Computed values

r2SCAN+rVV10 run on H-covered Si(001)-2×1, strained by +3.0% in its plane, neutral Ga atom on Si's site, periodic surface cell, 2.51 nm² finished: average bond length between a Ga atom in the sixth atomic layer and its host neighbors = 2.41 angstrom, mean length of the Ga atom's bonds to the host (in the ninth atomic layer) = 2.41 Å, mean length of the Ga atom's bonds to the host (in the top atomic layer, without that site's H) = 2.41 Å